Computed values

Formula	Case	Method	Maximum restoring force F$_{max}$ on Cu [eV/Å]	Upward displacement of the Cu atom at maximum force [Å]	θ$_{exit}$ (from the surface normal, as the Cu comes clear) [degrees]	Lateral kinetic energy of the Cu atom as it clears the surface [eV]	E$_k$(slab) when the Cu gets clear of the surface [eV]	Largest slab-atom displacement at the moment the ejected Cu comes clear [Å]
clean Cu(111) surface after addition of 4.6 O/nm²	recoil ejection of Cu from the surface, surface-normal outward recoil, E$_r$ = 6.947 eV, Cu with 9 Cu-Cu / 1 Cu-O bonds to the surface, 1.10 Å below the topmost atom, lateral cell 0.66 nm², 0 K, one trajectory	r2SCAN molecular dynamics	2.06	0.50	39	0.22	0.45	0.85